Computed values

Task: estimate the rev-vdW-DF2 result for the reaction Mo((CH3)3CN)2(N(CH3)2)2* → Mo((CH3)3CN)(N(CH3)2)2* + (CH3)3CN* on Mo(110) (remark: this method missed its lab check).
Answer: intrinsic activation energy of the surface step, from the adsorbed reactant 0.46 eV and TS energy vs. gas-phase reactant -4.22 eV

Q: What does rev-vdW-DF2 give for CHCHC(a) → CHC(a) + CH(a) on the ruthenium (0001) surface (remark: this method missed its lab check)?
A: The intrinsic activation energy of the surface step, from the adsorbed reactant is 0.89 eV.